Computed values

r²SCAN shifted to the HSE06 gap with spin–orbit coupling run on Ca3Pb(CO3)4 (R32) finished: refractive index in the long-wavelength limit = 1.71, ε_inf = 2.93, refractive index at 589 nm = 1.74, long-wavelength birefringence = 0.170, birefringence Δn at 589 nm = 0.181, ν_d = 39
r²SCAN shifted to the HSE06 gap run on Li2AgP4O12 (P-1) finished: refractive index in the long-wavelength limit = 1.68, ε_inf = 2.81, refractive index at 589 nm = 1.74, long-wavelength birefringence = 0.219, birefringence Δn at 589 nm = 0.322, absorption threshold for vertical transitions at α = 1 μm⁻¹ = 2.51 eV
r²SCAN+U shifted to the HSE06 gap run on Li3Al2CrO6 (C2/m) finished: refractive index in the long-wavelength limit = 1.78, ε_inf = 3.17, refractive index at 589 nm = 1.80, long-wavelength birefringence = 0.069, birefringence Δn at 589 nm = 0.074, ν_d = 58
r²SCAN shifted to the HSE06 gap with spin–orbit coupling run on RbBaHgBi (F-43m) finished: refractive index in the long-wavelength limit = 4.31, ε_inf = 18.6, refractive index at 589 nm = 2.45, absorption threshold for vertical transitions at α = 1 μm⁻¹ = 0.82 eV, theoretical absorption onset relative to the band gap = 0.09 eV, absorption threshold for vertical transitions at α = 10 μm⁻¹ = 1.02 eV
r²SCAN+U shifted to the HSE06 gap run on CsRb2CrF6 (P-1) finished: refractive index in the long-wavelength limit = 1.47, ε_inf = 2.15, refractive index at 589 nm = 1.48, long-wavelength birefringence = 0.002, birefringence Δn at 589 nm = 0.003, ν_d = 82
r²SCAN shifted to the HSE06 gap run on MgNbIrZn (F-43m) finished: refractive index in the long-wavelength limit = 5.52, ε_inf = 30.5, refractive index at 589 nm = 5.38, absorption threshold for vertical transitions at α = 1 μm⁻¹ = 1.00 eV, theoretical absorption onset relative to the band gap = 0.60 eV, absorption threshold for vertical transitions at α = 10 μm⁻¹ = 1.17 eV
r²SCAN+U shifted to the HSE06 gap run on Cs2KCoF6 (Immm) finished: refractive index in the long-wavelength limit = 1.53, ε_inf = 2.35, refractive index at 589 nm = 1.55, ν_d = 49, absorption threshold for vertical transitions at α = 1 μm⁻¹ = 5.08 eV, theoretical absorption onset relative to the band gap = 0.96 eV
r²SCAN shifted to the HSE06 gap run on LaScNpO6 (P-31c) finished: refractive index in the long-wavelength limit = 2.03, ε_inf = 4.11, refractive index at 589 nm = 2.08, long-wavelength birefringence = 0.122, birefringence Δn at 589 nm = 0.133, ν_d = 30